Calculated properties

* RbFeO2 (space group Pnma, no. 62): GGA-PBE volumetric mass density 4.07 g/cc, energy relative to competing phases -129 meV per atom, energy of cohesion 4.49 eV/atom
* Tl2PbTe2 (space group R3m, no. 160): r2SCAN+rVV10 volumetric mass density 8.25 g/cc, energy relative to competing phases 78 meV per atom, energy of cohesion 2.90 eV/atom
* WOCl4 (space group I4, no. 79): r2SCAN+rVV10 volumetric mass density 4.09 g/cc, energy relative to competing phases -37 meV per atom, energy of cohesion 4.19 eV/atom; vs experimental value: density = 3.95 g/cm³ (tetragonal)
* CrOCl (space group Pmmn, no. 59): r2SCAN+rVV10 volumetric mass density 3.64 g/cc, energy relative to competing phases 29 meV per atom, energy of cohesion 4.70 eV/atom; vs experimental value: density = 3.5 g/cm³